{"compound": "underdense amorphous InGaZnO4 of density 4.75 g/cm³", "system": "O atom (of a hydroxyl; neighbours Zn at 2.08 Å (which has 4 O), In at 2.20 Å (5 O), In at 2.21 Å (6 O); H at 0.975 Å; 0.98 Å from the defect) at interstitial H (charge -1; as a hydroxyl; nearest metals In at 2.5 Å, Zn at 2.5 Å, In at 2.8 Å, Ga at 2.9 Å and In at 3.0 Å)", "method": "HSE06 on r2SCAN geometries", "remark": "such values missed their lab check; a learned potential made the glass; metals trap two of the electrons, and in HSE06 such forms are almost never as stable as charge +1", "quadrupole coupling C_Q of ¹⁷O [MHz]": -6.24, "field-gradient asymmetry η": 0.36}